First-principles data

tetragonal NiAuTe (space group P4/nmm); DFT (PBEsol); phonon-limited resistivity at 300 K: 40.2 μΩ cm
InGaAlSb3 (space group Cm); SCAN; theoretical smallest direct gap: 0.280 eV
Sc2Al3 (space group P4/m); DFT-LDA; formation energy: -0.48 eV per atom
monoclinic Mo2SSe2Te (space group Pm), -2% biaxial strain in the (001) plane; HSE06+D3; theoretical band gap: 1.45 eV
RbTlAu2Te2 (space group C2/m); DFT (r2SCAN); lattice constant a: 8.153 Å; lattice constant b: 4.724 Å; lattice constant c: 9.982 Å; density: 8.111 g/cm³; mean distance to the nearest neighbour: 3.033 Å; mean distance from Rb to its 12 nearest neighbours: 3.799 Å
rhombohedral Ba4As2HBr (space group R-3m); SOGGA (remark: doubtful); mean electronic relative permittivity: 6.827; long-wavelength refractive index (mean over directions): 2.613
orthorhombic Hf2TaSi6 (space group C222); rSCAN; formation energy: -0.46 eV per atom
cubic Cs2KAuF6 (space group Fm-3m); hybrid DFT (HSE06); volume: 20.5 Å³ per atom
orthorhombic La2Ag4ZnIn3 (space group Amm2), +4.5% shear strain between [100] and [010]; DFT (r2SCAN) (remark: without LO-TO splitting); highest zone-center phonon: 218 cm⁻¹
orthorhombic Ga2AlAsSb2 (space group Imm2); hybrid DFT (HSE06); lowest optical phonon at the zone centre (negative if imaginary): 62.85 cm⁻¹
cubic Cs2NaInH6 (space group Fm-3m), at 4.5 GPa; OFR2; theoretical smallest direct gap: 2.317 eV
tetragonal SrAuIn2Ge (space group I4mm), +0.5% uniaxial strain along [110]; DFT (PBEsol) (remark: without LO-TO splitting); highest zone-center phonon: 205 cm⁻¹
tetragonal HfTi2Ru3 (space group P4/mmm); hybrid DFT (HSE06); density of states within about 0.2 eV of the Fermi level: 0.162 states/eV per atom; shear modulus (Hill average): 127.3 GPa; Young's modulus (Hill average): 322.7 GPa; elastic constant C11: 473.3 GPa; elastic constant C12: 104.9 GPa; elastic constant C13: 112.4 GPa
tetragonal CsNaMg2As2 (space group P4mm); DFT (PBEsol); formation energy: -0.63 eV per atom
orthorhombic Fe2Pt (space group Cmmm); MACE-MPA-0 (machine-learned potential) (remark: without LO-TO splitting); highest zone-center phonon: 216 cm⁻¹
cubic Pd3Si (space group Pm-3m); MACE-MPA-0 (machine-learned potential); lowest optical phonon at the zone centre (negative if imaginary): -60.24 cm⁻¹
monoclinic La2Ga2Te3Se (space group Pm); PET-OMat-S (machine-learned potential); shear modulus (Hill average): 30.28 GPa; Young's modulus (Hill average): 75.38 GPa; highest zone-centre vibration of the computed cell: 183.0 cm⁻¹; energy of mixing from LaGaSe2 and LaGaTe2 in the Pmc21 structure: 1.916 meV/atom; Poisson's ratio (Hill average): 0.245; longitudinal speed of sound in a polycrystal: 3.743 km/s
orthorhombic AlBNP (space group Pmm2), -2.4% uniaxial strain along [001]; DFT-LDA; volume: 10.7 Å³ per atom
tetragonal FeIr3 (space group P4/mmm), +1.5% biaxial strain in the (001) plane; PBEsol+DMFT; theoretical band gap: 0.00 eV
hexagonal YNbN2 (space group P63/mmc); PBEsol+DMFT; theoretical band gap: 0.00 eV
Hf2TiSnS4Se4 (space group C2/m); r2SCAN+D3(BJ); density: 5.788 g/cm³; mean distance to the nearest neighbour: 2.568 Å; lattice constant a: 24.77 Å; lattice constant b: 3.635 Å; lattice constant c: 6.375 Å; β of the conventional cell: 104.7 °
monoclinic SiWO5 (space group C2/c); DFT (PBEsol); hole mass (harmonic mean over directions): 3.119 m_e; shear modulus (Hill average): 53.29 GPa; Young's modulus (Hill average): 130.4 GPa; Poisson's ratio (Hill average): 0.223; longitudinal speed of sound in a polycrystal: 5.263 km/s; transverse speed of sound in a polycrystal: 3.141 km/s
rhombohedral Cd8S6SeTe (space group R3m), +1% uniaxial strain along [0001]; hybrid DFT (HSE06); theoretical smallest direct gap: 0.489 eV; energy relative to the unstrained cell: 0.584 meV/atom; uniaxial stress, positive in tension: 0.698 GPa
hexagonal MgCuAs (space group P63/mmc); vdW-DF3-opt1 (remark: without LO-TO splitting); highest zone-center phonon: 273 cm⁻¹